Calculated properties

Within PET-OMat-S (machine-learned potential), MgCuAgZn6 (Cm, #8) is found to have a Hill-averaged shear modulus G_H of 15.80 GPa, a Hill-averaged Young's modulus of 44.21 GPa, a highest zone-center phonon frequency of the computed cell of 252.6 cm-1, a Voigt-Reuss-Hill Poisson ratio ν_VRH of 0.399, a polycrystalline longitudinal elastic wave velocity v_l of 3.642 km s⁻¹ and a speed of sound (shear waves, polycrystal) of 1.493 km s⁻¹. a KZn4P3(11-20) slab (R-3m, #166) (6.0 Å film) was studied in GGA-PBEsol, where its ionization potential (IP) equals 4.30 eV. CaHfN2 (R-3m, #166) was studied in HSE12s, where its computed lowest direct band-gap energy E_dir equals 2.467 eV. Within LDA, a Zr4CoPt(1 0 0) slab (I422, #97) (6.5 Å film) is found to have a work function of 2.65 eV. Within r²SCAN+D3(BJ), the Ta_Nb defect (8-fold site) in Nb5Se2 (I4/mmm, #139) (1 in 25) is found to have a N(E) within ~0.4 eV of E_F of 0.676 states/eV per atom. Within GGA-PBEsol, a LaTiNi2Ge2(11-20) slab (P-3m1, #164) (8.2 Å film) is found to have an E_surf of 1.79 J m-2. Within r²SCAN, a VNiGa(11-20) slab (P-6m2, #187) (8.1 Å film) is found to have a N(E) within ~0.2 eV of E_F of 1.133 states/eV per atom. The (100) surface of SrCu2As2 (P4/nmm) (4.2 Å film) was studied in optPBE-vdW, where its N(E) within ~0.2 eV of E_F equals 0.448 states/eV per atom. Within r²SCAN, the Sb_Te defect (site 2 of 2) in LaY2In3Te6 (C2/m, #12) (1 in 18) is found to have a ΔE_sub of 1.32 eV. Within HSE, Cs2KNiF6 (Fm-3m, #225) is found to have a largest on-site spin moment of 1.043 Bohr magnetons. Within HSE, the B_Si defect (site 6 of 6) in Si2CGe (Pmm2, #25) (1 in 24) (remark: doubtful: it includes the strain energy of another functional's geometry) is found to have a ΔE_sub of -0.67 eV. Within r²SCAN, Cr3FeCo8 (Cm) (remark: doubtful: a missing or small moment may come from starting with too little spin, or none) is found to have an enthalpy of formation of 0.34 eV/atom. The Pt_Ni defect in Ni2PTe2 (P63/mmc, #194) (1 in 12) was studied in HSE06+D3(BJ), where its N(E) within ~0.4 eV of E_F equals 0.406 states/eV per atom. Within r²SCAN, a ScV2B6(10-10) slab (P6/mmm, #191) (18.1 Å film) is found to have an E_surf of 4.04 J m-2. Within HSE, PdSbF6 (Fm-3m, #225) is found to have a computed band gap E_g of 0.00 eV. Within LDA, zinc blende CoN is found to have a N(E) within ~0.4 eV of E_F of 0.681 states/eV per atom. Within PET-OMat-S (machine-learned potential), the Ag_Pd defect (next to 4 Pd and 8 Pt) in IrPt4Pd3 (C2/m, #12) (1 in 12) is found to have a ΔE_sub of 0.20 eV. The Sb_Ni defect in HNiOCl (Cm, #8) (1 in 9) was studied in r²SCAN (remark: doubtful: it includes the strain energy of another functional's geometry), where its ΔE_sub equals 2.05 eV. Within HSE, the Ta_Nb defect (6-fold site) in CsSr2Nb3O10 (P4/mmm, #123) (1 in 6) is found to have a computed maximum bandgap in the neighbourhood of the Fermi energy of 3.188 eV and a computed electronic gap between occupied and empty levels of 3.188 eV. Within PET-OMAD-S (machine-learned potential), the Sb_Sn defect (6-fold site) in YV6Sn6 (P6/mmm, #191) (1 in 18) is found to have a ΔE_sub of -0.20 eV. The Ga_Zn defect (site 2 of 2) in MgRh4Zn2Ge (P4/mmm, #123) (1 in 8) was studied in r²SCAN+rVV10, where its N(E) within ~0.4 eV of E_F equals 0.275 states/eV per atom. orthorhombic PtSi (Pnma, #62) was studied in OFR2, where its N(E) within ~0.4 eV of E_F equals 0.240 states/eV per atom. Zr4GaSi (I422) was studied in PET-MAD-S 1.6 (machine-learned potential), where its B_0 equals 96 GPa. NiNbO4 (C2/m, #12) was studied in r²SCAN+rVV10, where its enthalpy of formation equals -2.08 eV/atom. Within GGA-PBEsol, a body-centered tetragonal Ga(1 1 0) slab (14.0 Å film) is found to have an E_surf of 0.69 J m-2. In experiments on Ga (Cmce), the mean surface energy is 0.767 J/m² (283 to 293 K). Within GGA-PBEsol, the Bi_Co defect in CoSn2 (I4/mcm, #140) (1 in 8) is found to have a N(E) within ~0.4 eV of E_F of 0.630 states/eV per atom. The (010) surface of BaCu2Al (Pmmn) (13.9 Å film) was studied in HSE, where its computed band gap E_g equals 0.00 eV. a SrY2F8(0 0 1) slab (C2, #5) (10.3 Å film) was studied in HSE, where its computed band gap E_g equals 8.55 eV. a LuPb2(0 0 1) slab (I4/mmm, #139) (11.0 Å film) was studied in r²SCAN+SOC, where its E_surf equals 0.39 J m-2. Within GGA-PBEsol, Sn2Si7C (R3m) is found to have a N(E) within ~0.4 eV of E_F of 0.138 states/eV per atom. Within r²SCAN, Ca4Pd3Zn (Pmm2, #25) is found to have an a of 4.092 angstrom, a unit-cell parameter b of 4.316 angstrom, a c lattice constant of 10.91 angstrom, a ρ_calc of 4.695 g cm⁻³, a nearest-neighbor distance averaged over all atoms of 2.828 angstrom and an average distance d_avg from Pd to the 2 nearest atoms of 2.677 angstrom. Within BEEF-vdW, the neutral S_Sn defect (site 2 of 2) in Nb2Sn2S7Se (P3m1, #156) (36-atom cell) is found to have a N(E) within ~0.4 eV of E_F of 0.346 states/eV per atom.